## YSc2GaC (P4/mmm, tetragonal)
r2SCAN meta-GGA results
crystallographic density D_x: 4.432 g/cm3
mean nearest-neighbor separation: 2.470 angstrom
lattice parameter along the a axis: 4.507 angstrom
length of lattice vector c: 4.807 angstrom
mean distance between the gallium site and the 12 closest atoms: 3.259 angstrom

## Mn2PtPdNi2 (P4/mmm)
r2SCAN meta-GGA results
crystallographic density D_x: 10.89 g/cm3
mean nearest-neighbor separation: 2.574 angstrom
lattice parameter along the a axis: 2.792 angstrom
length of lattice vector c: 10.35 angstrom
mean distance between the manganese site and the 12 closest atoms: 2.677 angstrom

## Na2MnTeO6 (R3), spins alternating (10-10) planes
r2SCAN meta-GGA results
crystallographic density D_x: 4.532 g/cm3
mean nearest-neighbor separation: 1.984 angstrom

## Li3TeS3F (R3m, rhombohedral)
GGA-PBEsol results
crystallographic density D_x: 2.707 g/cm3
mean nearest-neighbor separation: 2.094 angstrom
lattice parameter along the a axis: 7.236 angstrom
length of lattice vector c: 10.70 angstrom
mean distance between the lithium site and the 4 closest atoms: 2.308 angstrom

## B1 TaC, biaxially strained by -1.6% in the (001) plane
r2SCAN meta-GGA results
crystallographic density D_x: 14.78 g/cm3
mean nearest-neighbor separation: 2.198 angstrom
minimum first-shell coordination distance d_min of C: 2.198 angstrom
longest C bond length in the first coordination shell: 2.244 angstrom
out-of-plane strain normal to (001): 0.461 %
lab value: unstrained TaC (cubic, Fm-3m): density 14.5 g/cm³ (293 K)

## Ba4Zr4O11 (Amm2, orthorhombic)
r2SCAN meta-GGA results
crystallographic density D_x: 6.082 g/cm3
mean nearest-neighbor separation: 2.269 angstrom
lattice parameter along the a axis: 8.410 angstrom
unit-cell edge length b: 8.410 angstrom
length of lattice vector c: 8.416 angstrom
first-shell ⟨d⟩ at the Ba site: 2.954 angstrom

## CsAuC2 (P42/mmc, tetragonal)
r2SCAN meta-GGA results
crystallographic density D_x: 4.927 g/cm3
mean nearest-neighbor separation: 1.980 angstrom
lattice parameter along the a axis: 5.181 angstrom
length of lattice vector c: 8.886 angstrom

## Mg2Zn5STe6 (Cm, monoclinic)
HSE06 hybrid DFT results
crystallographic density D_x: 4.841 g/cm3
mean nearest-neighbor separation: 2.592 angstrom
lattice parameter along the a axis: 31.10 angstrom
unit-cell edge length b: 4.322 angstrom
length of lattice vector c: 6.105 angstrom
lattice angle β of the conventional cell: 101.2 degrees

## α-Hg
GGA-PBEsol results
crystallographic density D_x: 13.28 g/cm3
mean nearest-neighbor separation: 2.948 angstrom
lattice parameter along the a axis: 4.397 angstrom
length of lattice vector c: 4.495 angstrom
mean distance between the mercury site and the 6 closest atoms: 2.948 angstrom
lab value: density 14.26 g/cm³ (rhombohedral), a = 3.48, c = 6.74 Å (A10, 177 K)

## C18H12BrN3O3 (P-1, triclinic)
HSE06+D3 results
crystallographic density D_x: 1.715 g/cm3
mean nearest-neighbor separation: 1.200 angstrom
lattice parameter along the a axis: 5.682 angstrom
unit-cell edge length b: 7.663 angstrom
length of lattice vector c: 18.10 angstrom
first-shell ⟨d⟩ at the Br site: 1.895 angstrom

## Ir3CuAl4 (P2/m, monoclinic)
r2SCAN meta-GGA results
crystallographic density D_x: 11.42 g/cm3
mean nearest-neighbor separation: 2.572 angstrom
lattice parameter along the a axis: 4.288 angstrom
unit-cell edge length b: 2.919 angstrom
length of lattice vector c: 8.807 angstrom
lattice angle β of the conventional cell: 99.42 degrees

## ScAl4B3N8 (P3m1, trigonal)
r2SCAN+D3(BJ) results
crystallographic density D_x: 3.854 g/cm3
mean nearest-neighbor separation: 1.851 angstrom
lattice parameter along the a axis: 2.726 angstrom
length of lattice vector c: 19.91 angstrom
mean distance between the scandium site and the 3 closest atoms: 2.111 angstrom

## HgAg5Zn2 (I4/mmm, tetragonal)
r2SCAN meta-GGA results
crystallographic density D_x: 10.53 g/cm3
mean nearest-neighbor separation: 2.816 angstrom
lattice parameter along the a axis: 6.602 angstrom
length of lattice vector c: 6.298 angstrom
mean distance between the mercury site and the 14 closest atoms: 3.002 angstrom

## Ce2PdPt5Al4 (Cmmm, orthorhombic)
GGA-PBEsol results
crystallographic density D_x: 11.63 g/cm3
mean nearest-neighbor separation: 2.652 angstrom
lattice parameter along the a axis: 5.520 angstrom
unit-cell edge length b: 9.557 angstrom
length of lattice vector c: 7.956 angstrom
mean distance between the cerium site and the 20 closest atoms: 3.395 angstrom

## L12 TiAl3 (Pm-3m, cubic), biaxially strained by +1.5% in the (001) plane
r2SCAN meta-GGA results
crystallographic density D_x: 3.391 g/cm3
mean nearest-neighbor separation: 2.804 angstrom
minimum first-shell coordination distance d_min of Al: 2.804 angstrom
longest Al bond length in the first coordination shell: 2.838 angstrom
out-of-plane strain normal to (001): -0.922 %
lab value: unstrained TiAl3 (I4/mmm): density 3.4 g/cm³

## Cd5Cu (P4/mmm)
GGA-PBEsol results
crystallographic density D_x: 9.046 g/cm3
mean nearest-neighbor separation: 2.905 angstrom
lattice parameter along the a axis: 3.073 angstrom
length of lattice vector c: 12.16 angstrom
mean distance between the cadmium site and the 12 closest atoms: 3.041 angstrom

## Sr3TaN3 (Cmcm, orthorhombic)
HSE06 hybrid DFT results
crystallographic density D_x: 5.735 g/cm3
mean nearest-neighbor separation: 2.238 angstrom
lattice parameter along the a axis: 9.114 angstrom
unit-cell edge length b: 11.16 angstrom
length of lattice vector c: 5.532 angstrom
mean distance between the tantalum site and the 3 closest atoms: 1.942 angstrom

## CdO (Fm-3m, cubic), under uniaxial strain of +0.75% in the [001] direction
r2SCAN meta-GGA results
crystallographic density D_x: 8.068 g/cm3
mean nearest-neighbor separation: 2.356 angstrom
minimum first-shell coordination distance d_min of Cd: 2.356 angstrom
longest Cd bond length in the first coordination shell: 2.380 angstrom
mean transverse strain ε_trans: -0.236 %
lab value: unstrained CdO (rock-salt, Fm-3m): density 8.15 g/cm³

## AuInGeSe4 (I-4)
HSE06 hybrid DFT results
crystallographic density D_x: 6.296 g/cm3
mean nearest-neighbor separation: 2.448 angstrom
lattice parameter along the a axis: 5.752 angstrom
length of lattice vector c: 11.16 angstrom
mean distance between the gold site and the 4 closest atoms: 2.626 angstrom

## Tl2MnFCl3 (Immm, orthorhombic)
HSE06 hybrid DFT results
remark: not the ground state
crystallographic density D_x: 5.407 g/cm3
mean nearest-neighbor separation: 2.627 angstrom
lattice parameter along the a axis: 4.133 angstrom
unit-cell edge length b: 5.194 angstrom
length of lattice vector c: 16.85 angstrom
mean distance between the manganese site and the 2 closest atoms: 2.067 angstrom

## Au3Cu2 (R-3m, rhombohedral)
GGA-PBEsol results
crystallographic density D_x: 15.84 g/cm3
mean nearest-neighbor separation: 2.618 angstrom
lattice parameter along the a axis: 2.791 angstrom
length of lattice vector c: 33.47 angstrom
mean distance between the gold site and the 12 closest atoms: 2.834 angstrom

## Pd5CuAg4 (P4/mmm)
r2SCAN meta-GGA results
crystallographic density D_x: 10.99 g/cm3
mean nearest-neighbor separation: 2.754 angstrom
lattice parameter along the a axis: 2.820 angstrom
length of lattice vector c: 19.51 angstrom
first-shell ⟨d⟩ at the Ag site: 2.924 angstrom

## Co5RhPt2 (P3m1, trigonal)
r2SCAN meta-GGA results
crystallographic density D_x: 12.93 g/cm3
mean nearest-neighbor separation: 2.503 angstrom
lattice parameter along the a axis: 2.641 angstrom
length of lattice vector c: 16.75 angstrom
mean distance between the cobalt site and the 12 closest atoms: 2.574 angstrom

## TaCo2Al (Fm-3m, cubic), biaxially strained by +1% in the (001) plane
GGA-PBEsol results
crystallographic density D_x: 10.44 g/cm3
mean nearest-neighbor separation: 2.563 angstrom
minimum first-shell coordination distance d_min of Co: 2.563 angstrom
longest Co bond length in the first coordination shell: 2.563 angstrom
out-of-plane strain normal to (001): -0.991 %

## Cs2BaCd2S4 (C2/m, monoclinic)
HSE06 hybrid DFT results
crystallographic density D_x: 4.257 g/cm3
mean nearest-neighbor separation: 2.837 angstrom
lattice parameter along the a axis: 17.00 angstrom
unit-cell edge length b: 4.398 angstrom
length of lattice vector c: 8.435 angstrom
lattice angle β of the conventional cell: 110.7 degrees

## Nb2Mo2Cr6CoNi (P2/m, monoclinic)
r2SCAN meta-GGA results
crystallographic density D_x: 8.596 g/cm3
mean nearest-neighbor separation: 2.471 angstrom
lattice parameter along the a axis: 4.923 angstrom
unit-cell edge length b: 4.693 angstrom
length of lattice vector c: 6.765 angstrom
lattice angle β of the conventional cell: 93.85 degrees

## ZrAuSn (P63/mmc)
r2SCAN meta-GGA results
crystallographic density D_x: 10.97 g/cm3
mean nearest-neighbor separation: 2.862 angstrom
lattice parameter along the a axis: 4.703 angstrom
length of lattice vector c: 6.430 angstrom
minimum distance from Au to any other atom: 2.716 angstrom

## Mn3NiAl4 (Fmmm, orthorhombic)
r2SCAN meta-GGA results
crystallographic density D_x: 5.186 g/cm3
mean nearest-neighbor separation: 2.563 angstrom
lattice parameter along the a axis: 6.222 angstrom
unit-cell edge length b: 8.276 angstrom
length of lattice vector c: 16.49 angstrom

## SrCaB4C4 (P4/mcc, tetragonal)
HSE06 hybrid DFT results
crystallographic density D_x: 3.229 g/cm3
mean nearest-neighbor separation: 1.788 angstrom
lattice parameter along the a axis: 5.364 angstrom
length of lattice vector c: 7.826 angstrom

## MgGeAl2In2Te8 (Cm, monoclinic)
r2SCAN meta-GGA results
crystallographic density D_x: 5.353 g/cm3
mean nearest-neighbor separation: 2.761 angstrom
lattice parameter along the a axis: 14.54 angstrom
unit-cell edge length b: 8.532 angstrom
length of lattice vector c: 8.475 angstrom
lattice angle β of the conventional cell: 124.2 degrees

## CrOBrCl3 (P1, triclinic)
r2SCAN+rVV10 results
crystallographic density D_x: 3.313 g/cm3
mean nearest-neighbor separation: 2.031 angstrom
lattice parameter along the a axis: 6.060 angstrom
unit-cell edge length b: 6.267 angstrom
length of lattice vector c: 7.680 angstrom
first-shell ⟨d⟩ at the Cr site: 1.585 angstrom

## CdBe4S3Te2 (Imm2)
GGA-PBEsol results
crystallographic density D_x: 4.355 g/cm3
mean nearest-neighbor separation: 2.242 angstrom
lattice parameter along the a axis: 3.722 angstrom
unit-cell edge length b: 3.774 angstrom
length of lattice vector c: 27.14 angstrom
mean distance between the beryllium site and the 4 closest atoms: 2.251 angstrom